Computed values

- low-density a-InGaZnO₄ model with ρ = 4.75 g·cm⁻³, O atom (bonded to 2 In, 1 Ga and 1 Zn at 1.92 to 2.36 Å), undefected host, quenched structure no. 3: r2SCAN (remark: such values missed their lab check; a learned potential made the glass) ¹⁷O quadrupole coupling constant (C_Q) 3.44 MHz, quadrupole asymmetry parameter η 0.58
- gas-phase dissociative electron attachment e⁻ + BCl2(acac) → BCl(acac) + Cl⁻, acac: acetylacetonato: r²SCAN-D4//ωB97X-D3(BJ) (remark: not checked against measurements) 0 K thermochemical threshold energy -0.28 eV
- tungsten at the Σ5 (310)[001] symmetric tilt grain boundary in fcc iridium, replacing iridium 0.6 Å from the grain-boundary plane, one solute atom for every 0.94 nm²: r2SCAN (remark: this method missed its lab check) E_seg relative to a substitutional site in bulk Ir (negative if bound) 0.51 eV
- gas-phase reaction YF3 → YF2 + F: ωB97M(2)//PBE0-D3(BJ) (remark: not checked against measurements) bond dissociation enthalpy at 298 K 637.1 kJ/mol
- amorphous Si₃N₄, surface groups: 4.3 NH₂/nm² + 4.3 NH/nm², reaction NMe3 → C3H9N* (in which the surface's N-Si bond parts; NMe3 = trimethylamine), slab cell with a surface area of 1.16 nm²: HSE06-D3(BJ)//r²SCAN+rVV10 (remark: not checked against measurements; its edge-sharing tetrahedra may be unusually reactive; one patch of a glass that a learned potential made; other bonds change too; the slab has a lower form) ΔEr for forming the adsorbed products from the non-interacting reactants -0.40 eV
- the gas-phase dissociative electron attachment e⁻ + SOI2 → SI2⁻ + O: PBE0-D3(BJ)//ωB97X-D3(BJ) (remark: not checked against measurements) 0 K thermochemical threshold energy 1.65 eV
- a 3-atom Ti cluster on bare WC(0001), ending in W, lowest form found, unreacted with the surface: r²SCAN+rVV10 (remark: this method missed its lab check) cluster binding energy per atom vs. separated adatoms on the surface (positive = bound) 0.06 eV, binding energy of one atom to the rest of the adsorbed cluster, relative to an isolated adatom (positive if bound) 0.20 eV, energy per atom above the bulk-metal reference 0.12 eV, cohesive energy per atom of the adsorbed cluster, including its bonding to the surface, vs. free atoms (positive = bound) 4.75 eV
- rearranged form of bare β-Ga2O3(010), after replacing 10.2 O per nm² by 2 F each, reaction O(surface) + F2(g) → 2 F(surface) + 1/2 O2(g), 1.37 nm² cell: r²SCAN+rVV10 (remark: not checked against measurements; a rebuilt layer, which a real surface needn't reach) mean energy change of the reaction on going from zero to this coverage -4.85 eV
- SiH4 adsorbed on bare IrO2(110), coverage 0.83 per nm², intact: rev-vdW-DF2 (remark: the same calculation in r2SCAN+rVV10 missed its lab check; the thin slab distorts; at best metastable, as a reacted form is lower in r2SCAN+rVV10) ΔE_ads (negative means binding) -1.43 eV
- polar orthorhombic zirconia, As atom occupying an O lattice site (As_O), 4a site, nearest neighbours 3 Zr + 1 O, d_avg = 2.23 Å: G₀W₀@r²SCAN + r²SCAN relaxation energies (remark: a charge may not be stable; the host's gap may be too narrow; not converged with the cell's size; not checked against measurements) transition level ε(0/+) measured from the VBM 3.26 eV, transition level ε(-/0) measured from the VBM 3.26 eV
- non-crystalline HfO₂ with 6.7 surface OH groups per square nanometer, reaction O-H* + HfCp(NMe2)3 → O-Hf(C5H5)(NMe2)2* + HNMe2 (HfCp(NMe2)3 = (cyclopentadienyl)tris(dimethylamido)hafnium) at a full inhibitor layer of trimethoxy(propyl)silane (bound by Si(nPr)(OMe)3 + H* → SiC5H13O2* + CH4O; 2.5 per nm²), 1.19 nm² supercell, gas pressure 10 Pa: transition-state theory on rev-vdW-DF2//r²SCAN+rVV10 (remark: not checked against measurements; from a constrained structure, not a true saddle; one patch of a glass that a learned potential made; with estimated vibrations) base-10 logarithm of the unimolecular rate constant from the adsorbed state in s⁻¹ at 250 °C -32.9
- Cu (111), bare, reaction RuO4 → RuO3* + O* at a full inhibitor layer of methanethiol (bound by MeSH → CH3S* + ½ H2; 6.1 per nm²), slab cell with a surface area of 1.48 nm²: optB88-vdW//r²SCAN+rVV10 (remark: not checked against measurements) TS energy relative to separated reactants -0.69 eV, ΔE‡ shift of the TS level by the inhibitor (inhibited − uninhibited, best site on each) 1.20 eV, ΔEr for forming the adsorbed products from the non-interacting reactants -1.40 eV
- dielectric stack of HfO₂ on nitrided SiO₂ on the (001) surface of silicon, Si atom (bonded to 2 O at 1.62 to 1.68 Å and 2 N at 1.67 to 1.72 Å; 1.5 Å into the amorphous SiO2 from the SiO2/HfO2 interface nearest the channel's upper face) in a stack: PBEsol ΔSCF on HSE06 geometries (remark: atoms' shifts narrowly missed their lab check; one small model of the interface; the frozen core made Si's shifts 12% too large in test molecules; includes this model's interface dipole) Si 2p CLS vs. mean BE inside the Si 2.40 eV, Si 2p binding energy shift without final-state screening, measured from the average line inside the silicon 0.74 eV, final-state screening component of the Si 2p XPS shift from the mean line in the bulk-like region of the Si 1.66 eV
- bare Si0.5Ge0.5(100), with buckled dimers (p(2×2)), N atom (in C2H6N; bonded to 2 C, and to Si of the surface) of reacted SiMe2(NMe2)2 (split into C4H12NSi (on Ge and Si) and C2H6N (on Si)), coverage 0.82 per nm²: r²SCAN ΔSCF on r²SCAN+rVV10 geometries (remark: its lab check passed, but had no case like this; one random arrangement of the alloy; other products may be lower) BE(N 1s) relative to E_vac of the surface prior to adsorption (single-line experimental calibration) 403.20 eV
- amorphous InGaZnO_x (In/Ga/Zn molar ratio 4/2/3), O atom (bonded to 2 In and 2 Zn at 1.97 to 2.31 Å), undefected host, quenched structure no. 4: r²SCAN with semicore states (remark: such values missed their lab check; a learned potential made the glass) ¹⁷O quadrupole coupling constant (C_Q) 2.72 MHz
- HCl(ads) on Cl-precovered Mo(110) with an Cl areal density of 8.0 × 10^14 cm⁻², lateral cell area: 1.12 nm²: r²SCAN+rVV10//rev-vdW-DF2 (remark: the same calculation in rev-vdW-DF2 missed its lab check on clean surfaces) binding energy to the surface (negative if bound) -0.21 eV